DFT results

Crystal  Symmetry  Case  Method  Average volume per atom [Å³ per atom]
TiMoC  #156  -1.2% biaxial strain in the (10-10) plane  DFT-PBE  12.5
WRuCuAl  #47  at 7.5 GPa  MACE-MPA-0 (machine-learned potential)  13.8